First-principles data

Si2CO6 (C2) (+1% uniaxial strain along [010]) was studied in SevenNet-l3i5 (machine-learned potential), where its energy relative to the unstrained structure equals 0.409 meV atom⁻¹ and its uniaxial stress (+ tensile, − compressive) equals 1.223 GPa.
ilmenite-type LiNbO3 (R-3) (+1.2% biaxial strain in the (0001) plane) was studied in PET-OMat-S (machine-learned potential), where its energy relative to the unstrained structure equals 2.891 meV atom⁻¹ and its mean in-plane stress σ_∥ (positive = tensile) equals 3.285 GPa.
Within MACE-MPA-0 (machine-learned potential), Hf₃N₈Nb₅ (Fmm2) ((001) in-plane biaxial strain of -1.5%) is found to have an energy relative to the unstrained structure of 9.622 meV atom⁻¹ and a mean in-plane stress σ_∥ (positive = tensile) of -9.479 GPa.
Within PET-OMat-S (machine-learned potential), Ag₃CuIn₂Sn₂ (Pm) (+2.4% biaxial strain parallel to (100), zero out-of-plane strain) is found to have an energy relative to the unstrained structure of 8.036 meV atom⁻¹ and a mean in-plane stress σ_∥ (positive = tensile) of 2.337 GPa.
Co₂Pt₃Si₁₀ (I4/mmm) ((001) in-plane biaxial strain of -2.4%) was studied in SevenNet-l3i5 (machine-learned potential), where its energy relative to the unstrained structure equals 6.067 meV atom⁻¹ and its mean in-plane stress σ_∥ (positive = tensile) equals -2.779 GPa.
HgTe₂Zn (R3m) (+2% biaxial strain parallel to (0001), zero out-of-plane strain) was studied in r2SCAN+SOC, where its energy relative to the unstrained structure equals 7.805 meV atom⁻¹ and its mean in-plane stress σ_∥ (positive = tensile) equals 1.872 GPa.
O₃SrZr (Imma) (+3.6% shear, axes [010] and [001]) was studied in rigid-ion Morse (force field), where its energy relative to the unstrained structure equals 3.975 meV atom⁻¹ and its stress in shear equals 2.506 GPa.
hexagonal HgO ((0001) in-plane biaxial strain of -0.75%) was studied in PBE+D3(BJ), where its energy relative to the unstrained structure equals 0.488 meV atom⁻¹ and its mean in-plane stress σ_∥ (positive = tensile) equals -0.398 GPa.
CoNiRuSi₆ (P3m1) (+1.8% shear, axes [1-100] and [11-20]) was studied in PET-OMat-S (machine-learned potential), where its energy relative to the unstrained structure equals 0.512 meV atom⁻¹ and its stress in shear equals 0.679 GPa.
Within SevenNet-0 (machine-learned potential), AlCu₃In₂O₆ (C2/m) ((001) in-plane biaxial strain of +2%) is found to have an energy relative to the unstrained structure of 6.999 meV atom⁻¹ and a mean in-plane stress σ_∥ (positive = tensile) of 4.386 GPa.
O₄TiZr (Pmn2₁) (under uniaxial strain of +3% in the [100] direction, other dimensions fixed) was studied in PET-MAD-S 1.6 (machine-learned potential), where its energy relative to the unstrained structure equals 10.97 meV atom⁻¹ and its uniaxial stress (+ tensile, − compressive) equals 5.985 GPa.
GaInPSb (R3m) (uniaxial strain ∥ [0001]: +1.5%) was studied in SevenNet-l3i5 (machine-learned potential), where its energy relative to the unstrained structure equals 1.187 meV atom⁻¹ and its uniaxial stress (+ tensile, − compressive) equals 0.907 GPa.
SnGe3Si8 (P3m1) (+2% uniaxial strain along [0001]) was studied in PBE, where its energy relative to the unstrained structure equals 4.150 meV atom⁻¹ and its uniaxial stress (+ tensile, − compressive) equals 2.963 GPa.
Within PBEsol+U, HfO₈Ti₂Zr (C222) (+1.5% biaxial strain parallel to (001), zero out-of-plane strain) is found to have an energy relative to the unstrained structure of 6.803 meV atom⁻¹ and a mean in-plane stress σ_∥ (positive = tensile) of 5.536 GPa.
Within CHGNet 0.3.0 (machine-learned potential), Al₃N₂P (Cmc2₁) (uniaxial strain ∥ [001]: -3%) is found to have an energy relative to the unstrained structure of 3.892 meV atom⁻¹ and a uniaxial stress (+ tensile, − compressive) of -3.006 GPa.
Within PBE, InO₉P₃ (Cc) (-1.5% biaxial strain parallel to (001), zero out-of-plane strain) is found to have an energy relative to the unstrained structure of 3.332 meV atom⁻¹ and a mean in-plane stress σ_∥ (positive = tensile) of -2.135 GPa.
HgTe₄Zn₃ (P3m1) ((11-20) in-plane biaxial strain of -1.5%) was studied in r²SCAN, where its energy relative to the unstrained structure equals 3.743 meV atom⁻¹ and its mean in-plane stress σ_∥ (positive = tensile) equals -1.298 GPa.
CHfNZr (R3m) ((0001) in-plane biaxial strain of +1%) was studied in PET-OMAD-S (machine-learned potential), where its energy relative to the unstrained structure equals 3.322 meV atom⁻¹ and its mean in-plane stress σ_∥ (positive = tensile) equals 4.389 GPa.
Within PET-MAD-S 1.6+D3(BJ) (machine-learned potential), CrO₃ (Ama2) ((010) in-plane biaxial strain of -0.8%) is found to have an energy relative to the unstrained structure of 0.303 meV atom⁻¹ and a mean in-plane stress σ_∥ (positive = tensile) of -0.453 GPa.
Co₂O₄Si (Fd-3m) ((001) in-plane biaxial strain of +0.5%) was studied in rigid-ion Morse (force field), where its energy relative to the unstrained structure equals 0.430 meV atom⁻¹ and its mean in-plane stress σ_∥ (positive = tensile) equals 1.403 GPa.
Cd₂Sb₂Te₅ (P-3m1) (uniaxial strain ∥ [11-20]: +2.25%) was studied in LDA, where its energy relative to the unstrained structure equals 2.196 meV atom⁻¹ and its uniaxial stress (+ tensile, − compressive) equals 1.167 GPa.
InGaPAs (R3m) (-0.75% uniaxial strain along [11-20]) was studied in MACE-MPA-0 (machine-learned potential), where its energy relative to the unstrained structure equals 0.342 meV atom⁻¹ and its uniaxial stress (+ tensile, − compressive) equals -0.584 GPa.
Al₃O₆Sc (R3) (uniaxial strain ∥ [0001]: +1.2%) was studied in r²SCAN, where its energy relative to the unstrained structure equals 1.467 meV atom⁻¹ and its uniaxial stress (+ tensile, − compressive) equals 4.143 GPa.
Cd₂HgTe₃ (C222) ((001) in-plane biaxial strain of +2%) was studied in PBE, where its energy relative to the unstrained structure equals 2.863 meV atom⁻¹ and its mean in-plane stress σ_∥ (positive = tensile) equals 0.667 GPa.